First-principles data

- copper nickel iron oxide CuNiFe4O8 (C2/m, No. 12), 300 K: r2SCAN+U lattice thermal conductivity κL of an individual 100 nm crystallite along the a axis 8.1 W/(m K), intragrain lattice thermal conductivity along b for a grain size of 100 nm 11 W/(m K), c-axis lattice thermal conductivity of a single 100 nm grain 9.7 W/(m K)
- terbium ruthenium oxide Tb2Ru2O7 (Fd-3m, No. 227): r²SCAN (remark: may be too low, without LO-TO splitting) maximum phonon frequency 706 cm-1
- barium silver bismuth sulfide BaAgBiS3 (P2_1/m, No. 11): r2SCAN and r2SCAN+rVV10 electronic contribution to the dielectric constant 7.38, ionic permittivity 31.0, refractive index (RI) 2.72, refractive index anisotropy (Δn) 0.393, below-gap reflectance 0.213, high-frequency polarizability α∞ 25.2 Å³ per formula unit
- KEr(SO4)2 (P2_1/c, No. 14): r²SCAN mean K on-site force constant 37 N/m, mean Er on-site force constant 227 N/m, mean S on-site force constant 1260 N/m, mean O on-site force constant 372 N/m